{"compound": "CH3C(O)2CHC(CH2)O adsorbed on the Rh(211) surface", "method": "rev-vdW-DF2", "minimum adsorbate–surface C–Rh distance [Å]": 2.12, "minimum adsorbate–surface O–Rh distance [Å]": 2.04, "longest C–C bond in the adsorbed species [Å]": 1.53, "maximum C-O bond length within the adsorbate [Å]": 1.43}